Calculated properties

Ni2ScAl in Fm-3m, r2SCAN structure by LAK → product ρλ of resistivity and mean free path (constant mean free path) 9.06 ×10⁻¹⁶ Ω m²
silanol-terminated SiO2 (α-cristobalite, (101) face) with 4.9 single ≡Si–OH sites per nm², intact adsorbed PhSH, coverage 0.61 per nm² by r2SCAN on r2SCAN+rVV10 geometries → shift of the vacuum level by the adsorbate (relative to the adsorbate-free surface) -0.15 eV
H scission step SiH2OC(CH3)(CHC(CH3)(O))* → SiHOC(CH3)(CHC(CH3)(O))* + H* on the (10-11) facet of Ru by harmonic transition-state theory on RPBE//rev-vdW-DF2 (remark: no saddle, as the path falls straight to the products; a reactant or product has no intact minimum; further bonds break past the saddle) → log10 of the backward rate constant in s⁻¹ (300 °C, per site at unit coverages) 13.1
P + Xe system (two neutral atoms in free space), lowest electronic state found, spin-unrestricted by scalar-relativistic r2SCAN → expectation value of S² (2 Å apart) 0.76, expectation value of S² (2.2 Å apart) 0.76, expectation value of S² (2.4 Å apart) 0.76, expectation value of S² (2.6 Å apart) 3.75, expectation value of S² (2.8 Å apart) 3.75, expectation value of S² (3 Å apart) 3.75
reaction AlH2(iPr-amd)* → AlH(iPr-amd)* + H* on Co(0001), iPr-amd: N,N'-diisopropylacetamidinate by rev-vdW-DF2 → Al-H distance in the transition state (breaking bond) 2.17 Å, magnitude of the transition state's imaginary frequency (rigid slab) 389 cm-1, net Bader charge on the adsorbate in the transition state 0.52 e, zero-point correction to the forward barrier -0.05 eV
the gas-phase dissociation PtOF2 → PtF2 + O by CCSD(T)//ωB97X-D3(BJ) (remark: not checked against measurements) → bond dissociation energy at 0 K 2.42 eV
gas-phase abstraction from NiCl2 by atomic hydrogen to form NiCl and HCl by PBE0-D3(BJ)//ωB97X-D3(BJ) (remark: the same calculation in ωB97M-V missed its lab check on activation energies; the saddle lies below the separated products) → activation enthalpy at 298 K (from separated reactants, doublet path) -134.8 kJ/mol
InGaZnO4 (amorphous, quench rate = 270 K/ps), O atom (bonded to 3 Ga; 3.06 Å from the defect) at an O vacancy holding one H (charge -1; as H on metal; the missing O was bonded to 2 In and 1 Ga; nearest metals Ga at 1.6 Å, In at 2.1 Å, In at 2.7 Å, Ga at 3.5 Å and Ga at 3.6 Å) by LAK on r2SCAN geometries (remark: such values missed their lab check; a learned potential made the glass; it may ionize in a larger cell; metals trap two of the electrons, and in HSE06 such forms are almost never as stable as charge +1) → quadrupole coupling C_Q of ¹⁷O 6.54 MHz
aqueous [Au(NO3)(H2O)3]²⁺, square planar, singlet, ligand bound by 1 O; ligand, in any protonation state: nitrate by ωB97M-V/SMD//B3LYP-D4 with no outer waters → intrinsic atomic orbital charge on Au 1.59 e, intrinsic atomic orbital charge on the NO3 ligand -0.52 e, mean intrinsic atomic orbital charge per water ligand 0.31 e, intrinsic atomic orbital charge on the most positive H 0.480 e
bare Si(100), with buckled dimers (p(2×2)), C atom (bonded to 3 H and Al, and to Si of the surface) of intact adsorbed AlHMe2, coverage 0.85 per nm² by HSE06 ΔSCF on r2SCAN+rVV10 geometries (remark: its lab check passed, but had no case like this; at best metastable, as a reacted form is lower) → core-level C 1s binding energy (from the vacuum level of the adsorbate-free surface, calibrated to one measured line) 290.27 eV
gaseous MoCl, name: molybdenum monochloride by B2GP-PLYP-D3(BJ)//ωB97X-D3(BJ) (remark: not checked against measurements; a ground state's spin is unsure) → adiabatic electron affinity 1.08 eV, anion vertical detachment energy 1.27 eV
NaCu4S4 (sodium copper sulfide) in P-3m1, r2SCAN structure by r2SCAN meta-GGA → mean Fermi velocity 4.66 ×10⁵ m/s